gaseous MoO2(NH2)(iPr-amd), name: amido(N,N'-diisopropylacetamidinato)dioxomolybdenum / G0W0@ωB97X-D3(BJ)//ωB97X-D3(BJ) (remark: not checked against measurements) / binding energy of occupied level 19 (counted from the highest, with levels of like energy grouped): 14.4 eV / binding energy of occupied level 20 (counted from the highest, with levels of like energy grouped): 15.1 eV / binding energy of occupied level 21 (counted from the highest, with levels of like energy grouped): 15.6 eV / binding energy of occupied level 22 (counted from the highest, with levels of like energy grouped): 16.5 eV / binding energy of occupied level 23 (counted from the highest, with levels of like energy grouped): 16.6 eV / binding energy of occupied level 24 (counted from the highest, with levels of like energy grouped): 17.1 eV
amorphous oxide with a metal composition of In:Ga:Zn = 3:1:2, In atom (bonded to 6 O; 3.91 Å from the defect) at an O vacancy (charge +2; the missing O was bonded to 2 In, 1 Ga and 1 Zn; nearest metals In at 2.0 Å, Ga at 2.1 Å, In at 2.6 Å, Zn at 2.8 Å and Zn at 3.2 Å) / r²SCAN (remark: such values missed their lab check, which had only other elements; a learned potential made the glass; includes a lasting rearrangement of the glass) / quadrupole coupling C_Q of ¹¹⁵In: 119 MHz / field-gradient asymmetry η: 0.61
Si–N bond cleavage by aqueous H₂PO₄⁻ in the silicon nitride cluster model Si(NH₂)(OH)₂-NH₂, 3 further explicit waters, etchant at 1 mol/L, associative path / LC-ωPBE-D3(BJ)/SMD//B3LYP-D4 (remark: this method missed its lab check) / Gibbs energy of the product complex relative to the separated reactants (25 °C): -75.7 kJ/mol
InAs:N (F-43m, N_N = 2.8×10²⁰ cm⁻³, 1.56% of As sites), periodic array of neutral dopants, at the undoped r2SCAN+rVV10 lattice, no spin-orbit coupling / LAK on r²SCAN geometries (remark: not checked against measurements) / shift of the valence band edge on doping (aligned at the host's cores): -0.011 eV / spectral weight kept by the valence band edge: 97 % / share of the valence band edge on N: 0.6 % / shift of the conduction band edge on doping (aligned at the host's cores): -0.223 eV / spectral weight kept by the conduction band edge: 81 % / share of the conduction band edge on N: 2.5 %
pristine Ir(111) slab, band of the antisymmetric deformation of CH3 bonded to N (the higher in wavenumber of 2 such; 2 modes per cell) at the reacting site after the step SiMe3* → SiMe2* + Me* (earlier: SiMe3(NMe2) dissociates at its bond to NMe2), 1.0 nm² cell / r²SCAN+rVV10 (remark: not checked against measurements; the product may have lower forms) / infrared intensity (per cell, field normal to the surface): 3.8 km/mol
4H-SiC, Sc(Si)-B(C), 4H polytype, charge -1, spin 1/2, on the hexagonal site of C and the quasi-cubic site of Si, about Cs symmetry, nucleus: C with 4 Si at 1.87 to 1.89 Å, 2.97 Å from the atom with the most spin, mean of 2 alike / PBEsol on HSE06 geometries / isotropic ¹³C hyperfine coupling a: 6.39 MHz / axial ¹³C hyperfine coupling b (A∥ = a + 2b): 1.87 MHz / net spin on the atom (in its Voronoi cell): 0.016 electrons
hydroxylated w-ZnO(0001) with a bridging OH coverage of 5.6 nm⁻², surface Zn atom (bonded to 3 O, and to N of the adsorbate; 1.2 Å below the adsorbate-free surface's top heavy atom) beside the adsorbed product of the step O-H* + SnMe(NMe2)3 → O-SnMe(NMe2)2* + HNMe2, coverage 0.92 per nm² / HSE06 ΔSCF on r²SCAN+rVV10 geometries (remark: its lab check passed, but had no case like this; the slab has an unscreened polarization field; the slab's own field lowers the top's lines by roughly 0.2 eV against the substrate's; its calibration, in a metal, may not carry over; the product may have lower forms) / core-level Zn 2p3/2 binding energy (from the vacuum level of the adsorbate-free surface, calibrated to one measured line): 1024.19 eV
reaction Rh(hfac)(CO)2* → Rh(hfac)(CO)* + CO* on Rh(211) precovered with 5.6 CH3 per nm², 1.78 nm² cell, hfac: hexafluoroacetylacetonate / harmonic transition-state theory on r²SCAN+rVV10//rev-vdW-DF2 (remark: the same calculation in rev-vdW-DF2 missed its lab check on clean surfaces' barriers; the slab's lower magnetic state isn't used; may be too fast, as any rise to the separated fragments isn't counted) / log10 of the forward rate constant in s⁻¹ (200 °C): 7.9 / log10 of the forward rate constant in s⁻¹ (300 °C): 8.5 / log10 of the forward rate constant in s⁻¹ (400 °C): 9.0 / log10 of the reaction probability per collision from the gas (300 °C, if the layer doesn't block it): 0.0
amorphous In-Ga-O with In:Ga = 1:2, O atom (bonded to 3 Ga; to 1 In and 2 Ga without the defect; 2.62 Å from the defect) at interstitial H (charge -1; as a hydroxyl; nearest metals Ga at 2.4 Å, Ga at 2.6 Å, In at 2.7 Å, Ga at 2.9 Å and In at 2.9 Å) / r²SCAN (remark: such values missed their lab check; a learned potential made the glass; metals trap two of the electrons, and in HSE06 such forms are almost never as stable as charge +1; includes a lasting rearrangement of the glass) / quadrupole coupling C_Q of ¹⁷O: 4.34 MHz / field-gradient asymmetry η: 0.81
hydroxylated α-Al₂O₃(0001) surface with 15.3 bridging OH groups per nm², band of the bend of OH bonded to three Al (the higher in wavenumber of 2 such; one mode per cell) at the reacting site after the step O-SiMe3* + AlMe3 → O-AlMe2* + SiMe4 (earlier: SiMe3(NMe2) binds at O-H and loses NMe2 as HNMe2), 1.4 nm² cell / rev-vdW-DF2 (remark: such values missed their lab check in r2SCAN+rVV10; the product may have lower forms) / harmonic wavenumber: 1240 cm-1
amorphous Ga-Zn-O with Ga:Zn = 1:1, O atom (bonded to 2 Ga and 1 Zn; 2.16 Å from the defect) at interstitial H (charge +1; as a hydroxyl; nearest metals Ga at 2.4 Å, Zn at 2.6 Å, Ga at 2.7 Å, Zn at 2.9 Å and Ga at 3.1 Å) / r²SCAN (remark: such values missed their lab check; a learned potential made the glass; the sign means little, as η is near 1) / quadrupole coupling C_Q of ¹⁷O: 3.01 MHz / field-gradient asymmetry η: 0.92
GaN(0001), with three F for every four top Ga atoms, ligand transfer F* + SiCl4 → Cl* + SiFCl3, which hands Cl to a top Ga atom (originally bonded to 3 N and 3 F), 1.40 nm² cell / ωB97M-V//r²SCAN+rVV10 (remark: r2SCAN+rVV10 missed its lab check on barriers; a higher saddle may lie on the way; a lower path may exist; other bonds change too; the polar slab has an unscreened field) / activation barrier (from the adsorbed state): 0.15 eV / transition-state energy (relative to the separated reactants): -0.85 eV / reverse barrier (from the adsorbed products): 1.01 eV / overall barrier (largest rise from any state to a later one, desorption included): 1.02 eV
amorphous In-Ga-Zn oxide (In:Ga:Zn = 2:1:1), O atom (neighbours Ga at 1.84 Å (which has 4 O), In at 2.15 Å (5 O), In at 2.16 Å (6 O); 3.11 Å from the defect) at an O vacancy with one H 2.1 Å away (charge -1; as H on metal; the missing O was bonded to 2 In and 1 Ga; the metals nearest to the vacant site are Ga at 1.5 Å, In at 1.7 Å, In at 2.3 Å, Ga at 3.8 Å and In at 3.9 Å) / r²SCAN (remark: not checked against measurements; a learned potential made the glass; metals trap two of the electrons, and in HSE06 such forms are almost never as stable as charge +1; without the cell's charged background, about 0.2 eV higher per unit of positive charge; with the core hole its sign may differ) / initial-state O 1s binding-energy shift (relative to its element's mean in the defect-free film): -0.20 eV / initial-state O 1s binding-energy shift (relative to the same atom without the defect): -0.37 eV
α-cristobalite SiO2(101) with 4.9 single silanols per nm², band of the Si-O stretch of OH bonded to Si (mixed with the bend of OH bonded to Si; motion of the slab's own bonds; 5 modes per cell) at the reacting site before the step O-H* + Ir(EtCp)(cod) → O-Ir(cod)* + EtCpH (cod = 1,5-cyclooctadiene), 1.6 nm² cell / r²SCAN+rVV10 (remark: not checked against measurements) / infrared intensity (per cell, field normal to the surface): 370 km/mol
ABC-type thermal ALD process Ru(EtBz)(CHD) → O₂ → H₂ for Ru on Ru(101̄5), doses: 10 Pa for 2 s then 100 Pa for 10 s then 100 Pa for 10 s, with 5 s purges, PhEt: ethylbenzene, chd: 1,3-cyclohexadiene / a mean-field microkinetic model on r²SCAN+rVV10//rev-vdW-DF2 (worse than guessing on published processes) (remark: this model missed its lab check; every site acts as a step edge in the model; the precursor already loosens a ligand as it lands; the model has no sink for the precursor's carbon, so any that stays limits growth; no growth of Ru; that may be false, as this functional puts deposition too far uphill; not yet steady; a gap in growth may be false, as a full layer can jam in the model) / net Ru growth per cycle (100 °C): 0.032 atoms/nm²
gaseous SiMe2(OtBu), name: (tert-butoxo)dimethylsilicon / binary-encounter-Bethe (BEB) theory on G0W0 levels//ωB97X-D3(BJ) (remark: not checked against measurements) / total electron-impact ionization cross section at 8 eV: 0.103 Å² / total electron-impact ionization cross section at 10 eV: 0.430 Å² / total electron-impact ionization cross section at 12 eV: 1.04 Å² / total electron-impact ionization cross section at 15 eV: 3.12 Å² / total electron-impact ionization cross section at 20 eV: 8.50 Å² / total electron-impact ionization cross section at 30 eV: 16.1 Å²